First-principles data

Calculations on a surface Cu atom (bonded to 9 Cu, and to O of the adsorbate; 0.1 Å above the adsorbate-free surface's top heavy atom; one of 4 alike) beside intact adsorbed Sn(OMe)4 on clean Cu(111) (1.14 nm⁻² coverage) with PBEsol ΔSCF on r²SCAN+rVV10 geometries (remark: its lab check passed, but had no case like this; partly dissociated, with a bond stretched by over 18%) yield a Cu 2p3/2 binding energy (referenced to the Fermi level, calibrated to one measured line) of 932.41 eV and an EB(Cu 2p3/2) − EB(substrate Cu 2p3/2) of -0.40 eV.